According to r2SCAN+rVV10, NaNbTe2 (P-6m2) has a computed Kane energy EP of the lowest direct interband transition of 1.89 eV.

According to r2SCAN+D4, trigonal Ge5H2I2 (P-3m1) has a computed Kane energy EP of the lowest direct interband transition of 0.00 eV and a computed absorption onset relative to the band gap of 0.41 eV.